First-principles data

## AgNCO (Cmcm)
rev-vdW-DF2 results
remark: doubtful: it relaxed to a cell whose proportions differ from the given one's by over 8%
formation enthalpy: 0.32 eV per atom

## CsVOBr3Cl (P1, no. 1), on the lattice of RbVOBr3Cl
DD-PBE0+SOC results
theoretical band gap: 2.62 eV